Computed values

| formula | symmetry | functional | result |
|---|---|---|---|
| PbSr3O4 | Pm-3m, #221 | MACE-MPA-0 (machine-learned potential) | Hill-averaged shear modulus G_H 48.22 GPa; Young's modulus E in the Hill approximation 121.8 GPa; elastic constant C11 154.1 GPa; elastic constant C12 51.71 GPa; elastic constant C44 46.34 GPa; ν_H 0.263 |
| AuCuPt2Mn4 | C222, #21 | SevenNet-l3i5 (machine-learned potential) | Hill-averaged shear modulus G_H 28.93 GPa; Young's modulus E in the Hill approximation 78.64 GPa; ν_H 0.359; longitudinal wave velocity of the polycrystalline aggregate 3.248 km s⁻¹; transverse wave speed c_T in a polycrystalline solid 1.523 km s⁻¹; Debye temperature Θ_D from the average sound velocity 209.4 K |